Crystal  System  Method  Remark  Bader charge of the attacked Hf [e]  Bader charge of the leaving O [e]
glassy HfAl2O5  reaction Hf-O + NH3 → Hf-NH2 + H-O of one molecule with one Hf-O bond, at one 3.89 Å bond picked for a low transition state, with the attacked Hf bonded to 6 O, and the leaving O to 1 Al and 2 Hf at angles of 64°, 67° and 134° to the bond, before the molecule comes  r2SCAN+rVV10  a learned potential made the glass  2.59  -1.45